Computed values

At the HSEsol level, KAu2As (R-3m) shows a volume of 33 A^3/atom.